| compound | space group | functional | calculated minimum direct energy gap [eV] |
|---|---|---|---|
| Hf1 Ni1 S2 | P6₃mc | HSE06 | 1.20 |